First-principles data

a free-standing (100) film of 7 cation layers cut from cubic (fluorite, Fm-3m) CeO2, bare
functional: HSE06 on r²SCAN+rVV10 geometries
remark: not checked against measurements
surface energy γ (mean of both faces): 1.54 J/m2
energy relative to the bulk cubic (fluorite, Fm-3m) phase: 404.5 meV per cation
absolute vacuum-level difference between the two surfaces: 0.00 eV

amorphous SiO$_{2}$ with a methylated surface, used as a model of SiOCH, having 2.8 Si-CH$_{3}$ and 1.4 OH per square nanometer, reaction O-H* + HfCp2Cl2 → O-Hf(C5H5)Cl2* + CpH (HfCp2Cl2 = dichlorobis(cyclopentadienyl)hafnium), 1.45 nm² cell
functional: HSE06-D3(BJ)//r²SCAN+rVV10
remark: r2SCAN+rVV10 missed its lab check on barriers; a lower path may exist; one patch of a glass that a learned potential made; the slab may have a lower form
E$_{a}$ from the adsorbed state: 1.33 eV
transition-state level, with the zero of energy at the separated reactants: 0.29 eV

diamond cubic Si (Fd-3m), interstitial N next to interstitial N, charge 0, C2h symmetry, local vibrational mode: the highest of 8, shared by the defect's N and N
functional: r²SCAN
vibrational frequency in the harmonic approximation: 1079 cm-1
vibrational wavenumber in the harmonic approximation using a cell with 64 sites and a single k point: 1081 cm-1
harmonic LVM frequency (defect nitrogen pair as ¹⁵N¹⁵N instead of ¹⁴N¹⁴N): 1046 cm-1

NiSi (Pnma), MnP-type structure, axes b < a < c, in tension along [011], other stresses relaxed
functional: r²SCAN
remark: the structure may change to another form before the highest stress
ε$_{trans}$ (⊥ load, ⊥ [100]) at ε$_{axial}$ = +8.8%: -2.4 %
ε$_{trans}$ (⊥ load, ⊥ [100]) at ε$_{axial}$ = +9.4%: -2.7 %
ε$_{trans}$ (⊥ load, ⊥ [100]) at ε$_{axial}$ = +10%: -2.9 %
ε$_{trans}$ (⊥ load, ⊥ [100]) at ε$_{axial}$ = +11.2%: -3.3 %
ε$_{trans}$ (⊥ load, ⊥ [100]) at ε$_{axial}$ = +11.9%: -3.4 %
ε$_{trans}$ (⊥ load, ⊥ [100]) at ε$_{axial}$ = +12.5%: -3.6 %

In-Ga-Zn oxide (amorphous, 1:4:1 metal atomic ratio), O atom (bonded to 1 In and 2 Ga; 3.48 Å from the defect) at an O vacancy holding one H (charge +1; as H on metal; the missing O was bonded to 1 In and 2 Ga; nearest metals Ga at 1.9 Å, In at 2.5 Å, Ga at 2.9 Å, Ga at 2.9 Å and Ga at 3.3 Å)
functional: r²SCAN
remark: such values missed their lab check; a learned potential made the glass
¹⁷O QCC (C_Q): 3.80 MHz
electric field gradient asymmetry parameter: 0.58

Cl-covered Ru(0001) at a coverage of 11.9 Cl atoms/nm², starting from the clean surface, 0.76 nm² cell
functional: r²SCAN+rVV10
mean net atomic charge (Bader) before modification, surface Ru that gains 2 added Cl neighbours: -0.06 e
average Bader charge on surface Ru atoms with 2 added Cl, after surface modification: 0.29 e
avg. Ru-Ru back bond length, surface before modification, intact bonds, surface Ru with 2 added Cl: 2.656 Å
average backbond length to Ru after the modification for surface Ru bound to 2 of the added Cl (intact backbonds only): 2.657 Å

low-density a-InGaZnO$_{4}$ model with ρ = 5.53 g·cm⁻³, In atom (bonded to 6 O; 2.95 Å from the defect) at an O vacancy holding two H (charge +2; as one H on metal and a hydroxyl; the missing O was bonded to 3 In and 1 Ga; nearest metals Ga at 1.9 Å, In at 2.3 Å, In at 2.4 Å, In at 2.6 Å and In at 3.5 Å)
functional: HSE06 on r²SCAN geometries
remark: such values missed their lab check, which had only other elements; a learned potential made the glass; includes a lasting rearrangement of the glass
indium-115 quadrupolar coupling C_Q: -85 MHz

monoclinic hafnium oxide, Mo$_{\mathrm{i}}$ defect, net spin 1 μB at charge +3 and 2 μB at charge +2, in a metastable form at charge +3
functional: HISS
remark: such values missed their lab check
E$_{em}$^vert (e⁻ capture, initial q = +3): 2.46 eV
vertical photoionization energy for electron emission from charge state +2: 4.52 eV